Calculated properties

| Formula | Symmetry | Theory | Volume per atom [Å³ per atom] |
|---|---|---|---|
| rhombohedral LiBS₂ | No. 160 | MACE-MPA-0 (machine-learned potential) | 15.1 |